Calculated properties

Within r²SCAN, Bi4NaNi4Sc5Te2 (space group P3m1, No. 156) is found to have a shear modulus of 40 GPa and an E-modulus of 99 GPa. F2NSc2 (space group P-3m1, No. 164) was studied in r²SCAN, where its 555 nm reflectivity contrast between light polarizations equals 31 points. MgBe2Cl6 (space group I-42d) was studied in HSE, where its formation enthalpy equals -1.66 eV per atom. Within r²SCAN, AlMg2NbO6 (space group R3, No. 146) (temperature: 300) is found to have a κL along c at room temperature (r2SCAN-BTE) of 7.47 W m⁻¹ K⁻¹. Ge2O6Pt (space group P-31m, No. 162) was studied in r²SCAN, where its V/N equals 9.7 Å³/atom. GeO6TeZn (space group P4_2nm, No. 102) (temperature: 300, mass of: Ge, mass: 121.8) was studied in Boltzmann equation in the hybrid HSE06, with Ge's mass set to 121.8, where its orientationally averaged κph at room temperature from the BTE with HSE06 force constants and an artificial mass for one element equals 16.13 W m⁻¹ K⁻¹, its largest eigenvalue of the κl tensor at room temperature (Peierls–Boltzmann equation, HSE06, mass of one species rescaled) equals 16.73 W m⁻¹ K⁻¹, its lowest directional κL at room temperature from the HSE06 phonon Boltzmann transport equation with one element's mass modified equals 15.84 W m⁻¹ K⁻¹, its lattice thermal conductivity anisotropy ratio κ_max/κ_min at room temperature (BTE, HSE06, one element's mass changed) equals 1.06, its average isotopically pure lattice thermal conductivity at room temperature (BTE, HSE06, atomic mass of one element changed) equals 16.69 W m⁻¹ K⁻¹ and its mean relative phonon linewidth at room temperature (BTE, HSE06, one element's mass changed) equals 1.25 %. yttrium heptatantalate (space group P-6c2, No. 188) was studied in HSE, where its V/N equals 12.3 Å³/atom. Within r²SCAN, La3Mg2O9Ta (space group P2_1/c, No. 14) is found to have a V/N of 12.7 Å³/atom. the RuSeTe (100) surface (space group P2_13, No. 198) was studied in r²SCAN, where its VBM depth below vacuum equals 5.09 eV. Cs4Ga12HgP4Sb6 (space group I-42m, No. 121) was studied in r²SCAN, where its shear modulus equals 38 GPa and its E-modulus equals 91 GPa. Within r2SCAN+rVV10, Al2GeSiTe2 (space group R3m) is found to have a calculated band gap of 1.12 eV. copper titanate (space group Cc, No. 9) was studied in r2SCAN+U, where its K0 equals 174 GPa. antiperovskite Ca3OSn (space group Pm-3m, No. 221) (gap: own, wavelength: 365, period: 100, width: 30, height: 150) was studied in Meep, on r2SCAN with the gap of VASP's r2SCAN, where its extinction ratio of the wire grid at 365 nm equals 29.7 dB and its 365 nm transmittance as a wire-grid polarizer equals 65 %. SrIn2AsP (space group Pnma) was studied in r2SCAN+rVV10, where its shear modulus equals 36 GPa and its E-modulus equals 88 GPa. CaGa2 (space group P6/mmm, No. 191) was studied in GGA-PBEsol, where its total magnetic moment per atom equals 0.00 μB/atom. Within r²SCAN, the O12Sr4Ta3Ti (211) surface (space group Im-3m, No. 229) is found to have a surface energy per unit area of 1.40 J m⁻². SrLa2MoO6 (space group P21/c) was studied in r2SCAN+U, where its calculated band gap equals 1.74 eV. Cd6InSb4I3 (space group I-4m2) was studied in G0W0 with spin-orbit coupling, where its calculated band gap equals 0.95 eV. CuAlSi2As4 (space group I-4) (temperature: 300) was studied in Boltzmann equation in the hybrid HSE06, where its orientation-averaged phonon thermal conductivity at room temperature calculated with the HSE06 hybrid functional equals 29.0 W m⁻¹ K⁻¹, its lowest directional lattice thermal conductivity at room temperature from the Boltzmann transport equation with HSE06 equals 26.92 W m⁻¹ K⁻¹, its anisotropy factor κ_lat(max)/κ_lat(min) at room temperature from the BTE with the HSE06 hybrid functional equals 1.12, its mean relative phonon linewidth at room temperature (BTE, HSE06) equals 0.51 % and its relative coherence contribution to the lattice thermal conductivity at room temperature (BTE, HSE06) equals 0.36 %. Within anisotropic Eliashberg theory in r2SCAN, ScB (space group R-3m) (spin-orbit: if heavy) is found to have a r2SCAN superconducting critical temperature from the anisotropic Eliashberg equations with any spin–orbit coupling (SOC) correction applied of 0.1 K. FGa12O17 (space group Cm, No. 8) was studied in r²SCAN, where its formation enthalpy equals -2.05 eV per atom. Ca4S5Sn3 (space group I4/mmm, No. 139) was studied in r2SCAN+rVV10, from the optical spectrum, where its ħω_p (Drude) equals 3.66 eV. Within r2SCAN+U, 2H-YCuO2 (space group P63/mmc) (temperature: 300) is found to have a phonon thermal conductivity in the c direction at room temperature from the BTE with r2SCAN+U force constants of 30.07 W m⁻¹ K⁻¹. HfO3Rb2 (space group Pnma, No. 62) was studied in r2SCAN0, where its calculated minimum direct band gap equals 5.41 eV, its ρ_calc equals 4.81 g/cm3 and its energy relative to competing phases equals 92 meV atom⁻¹.